{"formula": "Na2MgSiS4", "sg": "I-42m, #121", "xc": "DFT-r2SCAN", "mean electronic relative permittivity": 4.205, "long-wavelength refractive index (mean over directions)": 2.051, "birefringence (extraordinary less ordinary index)": 0.097}
{"formula": "Mn2SiSe4", "sg": "Cmmm, #65", "xc": "HISS", "volume [Å³ per atom]": 22.0}
{"formula": "Nb3Ni2", "sg": "I4/mmm, #139", "case": "at the lattice parameters of Nb3Pd2", "xc": "r2SCAN+rVV10", "density of states within about 0.2 eV of the Fermi level [states/eV per atom]": 0.996}
{"formula": "Ag2ThAu2Se4", "sg": "C2/m", "xc": "DFT-r2SCAN", "density [g/cm³]": 9.321, "mean distance to the nearest neighbour [Å]": 2.731, "lattice constant a [Å]": 14.46, "lattice constant b [Å]": 4.205, "lattice constant c [Å]": 7.830, "β of the conventional cell [°]": 119.9}
{"formula": "Mo5Ru", "sg": "P4/mmm, #123", "xc": "OFR2", "volume [Å³ per atom]": 15.2}
{"formula": "AlGa3TiO8", "sg": "Cm", "case": "at 5 GPa", "xc": "DFT-r2SCAN", "static permittivity": 24.4}
{"formula": "Nb4Ru", "sg": "R-3m", "xc": "PET-OMat-S (machine-learned potential)", "energy of formation [eV per atom]": -0.15}
{"formula": "VWSe3Te", "sg": "P3m1, #156", "xc": "r2SCAN+D3(BJ)+SOC", "net moment [μB per atom]": 0.16}